First-principles data

Crystal, Symmetry, Case, Functional, Result
single Pd atom on free-standing monolayer 1H-WSe₂ with a V_WSe6 vacancy complex (one W and its six Se neighbours missing), -, "adsorbed state, relaxed", r2SCAN+rVV10, QB(Pd) -0.30 e; shortest Pd-W distance 2.72 Å
cubic Ru, #225, "Pd solute atom at an Ru lattice site, coherent TB on (111),", r2SCAN, "palladium Bader net charge at the nearest site to the fault plane -0.28 e; d_min(Pd–X) at the site nearest the fault plane, X = any neighboring atom 2.685 Å; QTAIM charge of Pd at a site remote from the fault -0.28 e; dNN(Pd) far from the fault 2.713 Å; relaxation volume Ω_rel in the bulk-like region distant from the fault 1.3 Å³"
cubic NiAl, #221, "Pd_Ni at the (112) APB, one half-crystal displaced by 1/2[111̄] relative to the other", r2SCAN, "palladium Bader net charge at the nearest site to the fault plane -2.06 e; d_min(Pd–X) at the site nearest the fault plane, X = any neighboring atom 2.537 Å; QTAIM charge of Pd at a site remote from the fault -2.34 e; dNN(Pd) far from the fault 2.537 Å; relaxation volume Ω_rel in the bulk-like region distant from the fault 5.3 Å³"